formula	symmetry	case	theory	remark	result
orthorhombic Ag1 Au1 Ba4 O6	Cmcm	at a pressure of 5 GPa	PBEsol	-	m_e* 0.95 mₑ
tetragonal Li1 Rh1 Si2	P4/nmm	-	PBEsol	-	lowest zone-centre optic mode frequency (negative when imaginary) 100.0 cm^-1
Li5NI2	Immm	-	PET-OMAD-S+D3(BJ) (machine-learned potential)	-	E_f -1.02 eV/atom
Hf2Zn3Si	Fmmm	-	PET-OMAD-S (machine-learned potential)	-	lowest zone-centre optic mode frequency (negative when imaginary) -45.34 cm^-1
monoclinic S3 Se5 V3 Zr1	Cm	-	r²SCAN+D3(BJ)	-	density 4.959 g/cc; mean nearest-neighbor separation 2.434 Å; unit cell dimension a 24.45 Å; length of lattice vector b 3.437 Å; unit-cell edge length c 6.044 Å; β angle of the conventional unit cell 104.2 °
orthorhombic Ga3 Pt1 Y4	Imm2	at a pressure of 2 GPa	r2SCAN	-	cell volume per atom 22.9 Å^3/atom
tetragonal Ge3 O8 Sn5	P4mm	P4mm site ordering, fraction of unlike pairs = 33%	r²SCAN+rVV10	-	cell volume per atom 15.8 Å^3/atom
rhombohedral Mo1 S2	R-3m	-	GFN1-xTB (tight binding)	doubtful: it relaxed to a cell whose proportions differ from the given one's by over 8%	elastic modulus C13 19.10 GPa; elastic modulus C33 74.60 GPa; elastic modulus C44 2.65 GPa; ν_VRH 0.361